Simulation summary

compound & symmetry & system & functional & remark & result & experiment \\
\hline
Cl3 Si1 & R-3 & at 2 GPa & optPBE-vdW & without LO-TO splitting & highest optical phonon frequency at Γ 609 cm⁻¹ & - \\
Ca4 Pb1 Te5 & I4/mmm & at 2 GPa & PBEsol & doubtful & average high-frequency dielectric constant 10.46; long-wavelength index of refraction (isotropic average) 3.235 & - \\
ordered RaBe2As0.5P1.5 & Amm2 & - & PBEsol & - & K0 69 GPa & - \\
Au1 La1 S2 & Pnnm & - & r²SCAN & - & formation enthalpy -1.6 eV atom⁻¹ & - \\
α-V2O5 & Pmmn & +1.5% shear strain between [010] and [100] & r²SCAN & - & ε(0) 17 & unstrained V2O5 (Pmmn): static permittivity = 13.84 \\
ordered Sn0.25Ge0.25Si0.5O2 & Cmm2 & - & PBEsol & - & cell parameter a 6.139 Å; b lattice parameter 6.275 Å; lattice parameter c 5.773 Å; mass per unit volume 5.607 g/cm³; mean NN distance 1.819 Å & - \\
Pb2TeBr2 & R-3m & - & r2SCAN+rVV10+SOC & - & formation enthalpy -0.8 eV atom⁻¹ & - \\
Ag1 Al1 Ni2 & Fmmm & - & LAK & - & DOS within ~0.4 eV of EF 0.411 states/eV per atom & - \\